DFT results

formula  system  functional  remark  result
a-HfO2 with an OH site density of 6.7 sites/nm²  tris(cyclopentadienyl)lanthanum adsorbed on a full inhibitor layer of (dimethylamino)trimethylsilane (bound by SiMe3(NMe2) + H* → SiC3H9* + C2H7N; 2.5 per nm²), less one molecule per cell,, cell footprint 1.19 nm²  r2SCAN+rVV10  one patch of a glass that a learned potential made  nearest-neighbour distance from the molecule's La to inhibitor H 2.64 Å; z-position of the precursor La relative to the top heavy atom of the undisturbed layer -0.3 Å; sum of the Bader net atomic charges over the adsorbed molecule 0.00 e
methylated amorphous SiO2 (a model of SiOCH), with 2.8 Si-CH3 and 1.4 OH per nm², carrying the product of O-H* + Ru(acac)2(CO)2 → O-Ru(acac)(CO)2* + Hacac  H2 adsorbed, 1.45 nm² cell  rev-vdW-DF2//r2SCAN+rVV10  not checked against measurements; one patch of a glass that a learned potential made; the slab may have a lower form  molecular adsorption energy (negative if bound) -0.41 eV
TiN(111), with a full layer of NH in the places of the next N  tricarbonyl(2,3-dimethylbutadiene)ruthenium adsorbed, 0.93 nm² cell  rev-vdW-DF2//r2SCAN+rVV10  not checked against measurements  molecular adsorption energy (negative if bound) -0.55 eV
clean W(110) surface  WF6 adsorbed, cell footprint 1.13 nm²  RPBE//r2SCAN+rVV10  not checked against measurements; a lower, reacted state exists  molecular adsorption energy (negative if bound) -0.38 eV